Simulation summary

1. ligand redistribution Pt(CH2CHCH2)2(g) + AlH3(g) → PtH(CH2CHCH2)(g) + AlH2(CH2CHCH2)(g): ωB97M-V//ωB97X-D3(BJ) κ_Eck at 100 °C for the highest-lying TS 1, κ_Eck at 200 °C for the highest-lying TS 1, κ_Eck at 300 °C for the highest-lying TS 1, κ_Eck at 400 °C for the highest-lying TS 1
2. cobalt aluminide (CoAl) (Pm-3m, #221), relaxed [111] tensile loading at a fixed hydrostatic pressure of 8 GPa, with the pressurized crystal as the stress and strain reference: RPBE Cauchy stress at 30% tensile strain 30.8 GPa, Cauchy stress at 32.5% tensile strain 30.2 GPa
3. fluorinated monoclinic HfO2(-111) with 18.3 × 10¹⁴ F atoms/cm², one impact of a neutral 50 eV Xe atom, incidence ⊥ surface, F 1.14 Å off the incident axis at height 1.0 Å, Hf 1.30 Å off it at depth 0.5 Å, slab T = 0 K, depth from the top host atom (+ below, − above): r²SCAN molecular dynamics (remark: one trajectory, not a mean) depth of the incident particle at 1.3 fs -4.37 Å, depth of the incident particle at 8.9 fs -3.72 Å, depth of the incident particle at 16.5 fs -3.07 Å, depth of the incident particle at 24.3 fs -2.42 Å, depth of the incident particle at 32.6 fs -1.78 Å, depth of the incident particle at 41.6 fs -1.15 Å
4. Ni2Al3 (P-3m1, #164), Fe dissolved, chemical-potential range limited by precipitation of the pure elements or by vacancies forming spontaneously, without other compounds as competing phases: RPBE on r²SCAN geometries (remark: the same calculation in r2SCAN missed its lab check) equilibrium activation energy for diffusion by the Al vacancy mechanism, relative to its most stable site (Ni-rich limit) 2.58 eV, equilibrium E_a for Al-vacancy-assisted diffusion from the ground-state site, Al-rich 5.55 eV
5. ligand redistribution RuF5(g) + GeH4(g) → RuHF4(g) + GeH3F(g): ωB97M-V//ωB97X-D3(BJ) (remark: not checked against measurements) activation enthalpy ΔH‡ at 298 K (quartet pathway, relative to isolated reactants) -43.5 kJ/mol
6. adsorbate-free InP(110), band of the rock of CH3 bonded to N (the lower in wavenumber of 2 such; 3 modes per cell) at the reacting site after the step SiMe3(NMe2) → SiMe3* + NMe2*, cell covering 1.5 square nanometres: rev-vdW-DF2 (remark: the product may have lower forms) intensity-weighted centroid of the harmonic frequencies 1082 cm-1
7. added Co atom in a-WO3, q = +3, midgap Fermi level, mean over the most stable site in each supercell: HSE06 on r²SCAN geometries (remark: not checked against measurements; a learned potential made the glass; the glass settled further in some cells) dissolution energy with respect to a free Co atom -7.09 eV
8. GaAs (F-43m), interstitial F at the Ga core of the Lomer edge dislocation, Burgers vector 1/2⟨110⟩, line along ⟨110⟩, glide plane (001), core structure: 5/7 ring, one defect per 16.0 Å of line: r²SCAN (remark: the crystal between the cell's cores is strongly sheared) d_NN(F), bulk, q = -1 2.30 Å, Löwdin charge of F in the bulk, charge state -1 -0.52 e
9. zinc-blende ZnSe, missing Se atom (v_Se), spin magnetic moments of 1 and 0 μB in charge states +1 and 0, respectively: DD-r²SCAN (remark: one charge is never the lowest (negative U); one vibration describes it poorly; from an extrapolated curve; such values missed their lab check) Huang–Rhys factor for lattice relaxation after the charge-state change 0 → +1, evaluated in charge state +1 160
10. monoclinic zirconium dioxide (P2_1/c, #14), Mo substituting for Zr (Mo_Zr), charge -1, spin 3/2, about C1 symmetry, nucleus: O with 2 Zr at 2.04 to 2.08 Å and 1 Mo at 2.06 Å, 2.06 Å from the atom with the most spin: PBEsol on HSE06 geometries Fermi contact hyperfine coupling a_iso of ¹⁷O 0.43 MHz, anisotropic ¹⁷O hyperfine coupling constant b (A∥ = a + 2b) 1.76 MHz, spin density integrated over the atom's Voronoi cell 0.077 electrons
11. α-Al2O3(0001) (hydroxylated, bridging OH: 15.3 nm⁻²), band of the bend of OH bonded to two Al (the highest in wavenumber of 3 such; one mode per cell) at the reacting site before the step O-SiMe3* + AlMe3 → O-AlMe2* + SiMe4 (earlier: SiMe3(NMe2) binds at O-H and loses NMe2 as HNMe2), cell covering 1.4 square nanometres: rev-vdW-DF2 (remark: not checked against measurements) IR band intensity per simulation cell (electric field along the surface normal) 56 km/mol
12. titanium silicocarbide (Ti3SiC2) (P6_3/mmc, #194), migration of the O interstitial, O on the C site with that C atom displaced, slowest direction, along [001]: RPBE + harmonic transition-state theory on rescaled r²SCAN geometries and vibrations (remark: not checked against measurements; the lowest interstitial has a host atom off its site, which may take a high barrier to reach; most of the impurity would be trapped at vacancies, so a measured diffusivity would be lower; reaching this path from the most stable site may cost more) log10 of the diffusion coefficient in m²/s at 100 °C -72.6, log10 of the diffusion coefficient in m²/s at 400 °C -42.8, log10 of the diffusion coefficient in m²/s at 800 °C -29.0, Arrhenius activation energy E_a of diffusion at 400 °C 4.94 eV, common logarithm of the diffusion frequency factor D₀ in m²/s at 400 °C -5.8
13. clean Rh(111), C atom (bonded to N and 3 C) of intact adsorbed tBuNH2, surface concentration Γ = 1.01 nm⁻²: r²SCAN ΔSCF on r²SCAN+rVV10 geometries (remark: its lab check passed, but had no case like this; the hole is probably overscreened in this small cell) C 1s core-level binding energy relative to E_F (calibrated against one experimental peak) 286.31 eV
14. Sr+Nb co-substituted ZrO2 with the tetragonal P42/nmc structure (cation-site fractions: 3.12% Sr, 6.25% Nb), σ = 0, single SQS configuration, Zr29Nb2SrO64: HSE06 (remark: not checked against measurements; the tetragonal cell is distorted, and is tetragonal only on average) computed VBM–CBM gap (counting any defect levels) 4.98 eV
15. boron phosphide (BP) (F-43m, #216), Y_B at the (111) CTB, rotational twin, 0 charge state, energy at its bulk site set to zero: r²SCAN (VASP) (remark: not checked against measurements; a lower structure may be missing) relative energy of the site in a hexagonally stacked layer 1.0 Å from the fault centre towards the anion-terminated face 0.068 eV, E_seg (cubic stacking, 1.6 Å from the fault midplane toward the cation face) -0.318 eV, E_site (cubic stacking, 3.6 Å from the fault midplane toward the anion face) 0.229 eV, E_seg (cubic stacking, 4.3 Å from the fault midplane toward the cation face) 0.048 eV, E_seg (cubic stacking, 6.9 Å from the fault midplane toward the cation face) 0.003 eV
16. anatase (titania), Al–F defect pair (Al_Ti–F_O), charge +1, spin 1/2, about C1 symmetry, nucleus: Ti with 6 O at 1.88 to 2.28 Å, 2.28 Å from the atom with the most spin: HSE06 (remark: a lower, rearranged state exists) PAW-sphere p spin population of the atom -0.002 electrons, atomic d spin population ρ_d (PAW sphere) -0.009 electrons
17. amorphous mixed oxide of indium, gallium and zinc in the atomic proportions 3:1:1, O atom (neighbours Ga at 1.88 Å (which has 4 O), In at 2.16 Å (5 O), In at 2.19 Å (3 O), In at 2.40 Å (6 O); 2.51 Å from the defect) at an O vacancy holding two H (charge 0; as two H on metals; the missing O was bonded to 2 In and 1 Ga; nearest metals In at 1.8 Å, Ga at 2.0 Å, In at 2.9 Å, Zn at 3.1 Å and In at 3.3 Å): r²SCAN (remark: such values missed their lab check; a learned potential made the glass; includes a lasting rearrangement of the glass; the sign means little, as η is near 1) ¹⁷O quadrupolar coupling constant C_Q 2.25 MHz, electric-field-gradient (EFG) asymmetry η 0.86
18. Si dangling bond back-bonded to three Si atoms near the Al2O3/Si(001) interface, 0.5 Å into the Si from interface 2, the lower (001) face of Si against Al2O3, total charge 0, reaction: Si• + H2 → Si-H + H: LC-ωPBE (remark: one path at one site in one model; the same calculation in HSE06 missed its lab check) reaction energy at infinite separation of reactants and products 0.93 eV
19. N2O* dissociation to N2* + O* on N(CH3)2/Mo(110) with 4.5 N(CH3)2 species/nm², 1.12 nm² of surface per periodic cell: RPBE//rev-vdW-DF2 (remark: an adsorbed state may be short-lived; it may split as it lands; the barrier may be far too high, as the path may not begin at the reactant's lowest pose; the barrier may be far too high, as the top wasn't joined to the reactant; no saddle, as the path falls straight to the products) activation energy along the proposed path, from the adsorbed reactant 0.44 eV
20. rhombohedral BTO, Er substituting for Ba (Er_Ba): HSE06 (remark: the host's gap is unsure; this method missed its lab check; 4f levels left out) (+/0) charge transition level above the VBM 3.58 eV, (+/0) charge transition level below the CBM 0.58 eV
21. amorphous In-Ga-O with In:Ga = 1:5, O atom (bonded to 1 In and 2 Ga; 3.51 Å from the defect) at an O vacancy (charge +2; the missing O was bonded to 3 Ga; nearest metals Ga at 1.7 Å, Ga at 2.1 Å, Ga at 2.2 Å, Ga at 2.5 Å and Ga at 3.3 Å): r²SCAN (remark: not checked against measurements; a learned potential made the glass; without the cell's charged background, about 0.2 eV higher per unit of positive charge; with the core hole its sign may differ) O 1s XPS binding energy shift (initial-state approximation) referenced to the mean of all O sites in the defect-free film -0.44 eV, O 1s binding energy shift without final-state effects, relative to the same atom in the absence of the defect -0.09 eV
22. wurtzite gallium(III) nitride, As–Zn defect pair (As_N–Zn_Ga), charge -1, atom: Zn with 3 N at 2.00 Å and 1 As at 2.26 Å, part of the defect: r²SCAN ground-state q_Bader(Zn) 0.96 e
23. clean W(110), C atom (bonded to O and Co, and to 3 W of the surface; one of 2 alike) of intact adsorbed CoCp(CO)2, surface concentration Γ = 0.88 nm⁻²: r²SCAN ΔSCF on r²SCAN+rVV10 geometries (remark: its lab check passed, but had no case like this; at best metastable, as a reacted form is lower) C 1s core-level binding energy relative to E_F (calibrated against one experimental peak) 284.55 eV
24. wurtzite zinc(II) oxide (P6_3mc, #186), Te substituting for O (Te_O), charge +1, spin 1/2, about C1 symmetry, nucleus: Zn with 3 O at 1.94 to 1.95 Å and 1 Te at 2.64 Å, 2.64 Å from the atom with the most spin: HSE06 ⁶⁷Zn electric quadrupole coupling e²qQ/h 37.0 MHz, EFG asymmetry (V_xx − V_yy)/V_zz 0.15, spin density integrated over the atom's Voronoi cell 0.063 electrons, N_s↑ − N_s↓ in the atom's PAW sphere -0.008 electrons, PAW-sphere p spin population of the atom 0.006 electrons, atomic d spin population ρ_d (PAW sphere) 0.033 electrons